* an antiparallel bilayer of HfS2 on H-MoTe2 in AbA CbA stacking, sites lettered from the bottom, anions in capitals, strained to a common lattice: DFT-LDA (remark: not checked against measurements; rough, as the gap is nearly or fully closed) ΔE relative to AbA BaC stacking -22.55 meV per unit cell, d_int (distance between the layers' facing atomic planes) 2.992 angstrom, potential step ΔV (upper minus lower vacuum) -389.3 mV, ω_shear (rigid layers) 18.4 cm⁻¹, interlayer breathing mode frequency in the rigid-layer approximation 31.6 cm⁻¹
* neutral Ge atom interacting with a neutral Re atom in vacuum, lowest electronic state found: scalar-relativistic r2SCAN HOMO level at 0.35 Å separation -2.08 eV, HOMO level at 0.4 Å separation -1.86 eV, HOMO level at 0.45 Å separation -1.99 eV, HOMO level at 0.5 Å separation -2.81 eV, HOMO level at 0.6 Å separation -4.81 eV, HOMO level at 0.7 Å separation -4.64 eV
* OH-covered a-InGaZnO4 with 6.9 OH nm⁻², reaction O-H* + O-Hf(NMe2)3* → (O)2Hf(NMe2)2* + HNMe2 (later ligand exchange; following O-H* + Hf(NMe2)4 → O-Hf(NMe2)3* + HNMe2; the grafted Hf is bonded to one O and one OH of the surface), 1.16 nm² cell: rev-vdW-DF2//r2SCAN+rVV10 (remark: r2SCAN+rVV10 missed its lab check on barriers; a lower path may exist; may be largely strain; one patch of a glass that a learned potential made) ΔE‡ (from an intermediate) 0.24 eV
* the gas-phase dissociative electron attachment e⁻ + Ir(CO)2(NO) → Ir(CO)2 + NO⁻: CCSD(T)//ωB97X-D3(BJ) (remark: not checked against measurements; some of this molecule's thresholds have a large triples correction) minimum energy thermochemically required for the reaction at 0 K 2.10 eV
* Al2O3-on-Al0.25Ga0.75N heterostructure with (0001) substrate orientation, Al atom (bonded to 6 O at 1.86 to 1.98 Å; 1.7 Å into the amorphous Al2O3 from the interface at the Ga face (0001) of Al0.25Ga0.75N) in a stack: HSE06 ΔSCF (remark: atoms' shifts narrowly missed their lab check; one small model of the interface; the glass has partly ordered; the frozen core made Al's shifts 12% off in test molecules; includes this model's interface dipole) ΔEB(Al 2p) referenced to the average line position inside the Al0.25Ga0.75N 0.78 eV
* bare Ru(0001), reaction Ru(EtCp)2 → C14H17Ru* + H* (by C-H scission; Ru(EtCp)2 = bis(ethylcyclopentadienyl)ruthenium) at a full inhibitor layer of hexamethyldisilazane (bound by SiMe3(NHSiMe3) → Si2C6H18N* + ½ H2; 1.9 per nm²), 1.57 nm² cell, gas at 10 Pa: transition-state theory on rev-vdW-DF2//r2SCAN+rVV10 (remark: not checked against measurements; assumes that the H is carried off; with estimated vibrations) common logarithm of the net per-site reaction rate in s⁻¹ at 150 °C, competition from other reactions ignored -4.3, common logarithm of the net per-site reaction rate in s⁻¹ at 250 °C, competition from other reactions ignored -3.8, common logarithm of the net per-site reaction rate in s⁻¹ at 350 °C, competition from other reactions ignored -3.4
* cobalt disilicide (space group #225), Si_i center: r2SCAN meta-GGA (remark: not checked against measurements; its lowest form is Si on Co's site plus Co interstitial; the vibrations may not be converged with the k-points) attempt frequency from Vineyard theory 270 THz
* gas-phase addition Ta((CH3)3CN)(N(CH3)2)3 + BH3 → TaH(BH2NC(CH3)3)(N(CH3)2)3: ωB97X-D3(BJ) net atomic charge of Ta in the product from Hirshfeld population analysis 0.62 e, net atomic charge of B in the product from Hirshfeld population analysis 0.10 e